Simulation summary

compound  space group  system  functional  remark  result
Bi0.5Lu0.5VO4  I41/amd  random substitutional alloy  r2SCAN meta-GGA  -  volume 13.5 Å³ per atom
Y2Si4CN6  P21/c  (010) surface, ending in Si over 2 N  r2SCAN meta-GGA  -  outer atoms move out from slab middle (Si) -0.41 Å
barium strontium boride (Ba2SrB18)  P4/mmm  (113) face, top layer 9 B, then Ba2Sr  r2SCAN meta-GGA  -  tensile surface stress averaged over directions 0.6 N/m
palladium telluride (Pd3Te2)  Cmcm  neutral vacancy on the Te sublattice (V_Te), 4a site (0, 0, 0), Te-rich conditions  r2SCAN meta-GGA  -  defect formation energy 1.55 eV
ordered ZnTe0.5Se0.5  P-4m2  Zn vacancy diffusion, ion charge: 2, path: the easiest  HSE06 on a learned potential's paths  -  migration barrier 0.94 eV
KBe2B3O7  C2/c  (11-2) face, top layer KBeO, then Be, from the bulk band edges  HSE06 hybrid DFT  -  ionization potential 7.68 eV
PtP2O6  Pmna  N on O's site, site 4g at 0.25 0.35 0.25  r2SCAN with HSE06 band edges  further charges may be stable  zero phonon line (electron capture at charge 0) 3.04 eV; relaxation energy (electron capture at charge 0) 0.62 eV; mean phonon energy (electron capture at charge 0) 115 meV; lower bound on the Huang Rhys factor (electron capture at charge 0) 5.4; classical barrier to nonradiative capture (electron capture at charge 0) 2.35 eV; emission peak if radiative (electron capture at charge 0) 2.42 eV
YCr4Al8  I4/mmm  (110) surface, ending in 2 Cr over 2 Al and, on the other side, ending in 2 Al over 2 Al and YCr2  r2SCAN meta-GGA  -  mean surface energy 1.77 J/m²; mean tensile surface stress averaged over directions 1.2 N/m
BaW2TeO9  P21  (001) surface, ending in Ba over O, from the bulk band edges  r2SCAN meta-GGA  -  electron affinity 2.19 eV
primitive tetragonal YRh4B4  -  (100) face, top layer B, then a half layer of Rh and YRh2B2  r2SCAN meta-GGA  -  tensile surface stress averaged over directions 1.4 N/m
BaCuScTe2Se  Cmcm  vacancy on the Sc sublattice (V_Sc), in the growth environment that most promotes this defect  r2SCAN+rVV10 with HSE06 band edges  further charges may be stable  formation energy with Fermi level at valence band top (charge +1) 2.26 eV; formation energy with Fermi level at valence band top (charge -1) 2.48 eV; formation energy with Fermi level at valence band top (charge -3) 3.01 eV
ZrMn6GaSn5 intermetallic  P-6m2  (0001) face, top layer 2 Sn, then Sn  r2SCAN meta-GGA  -  work function 4.55 eV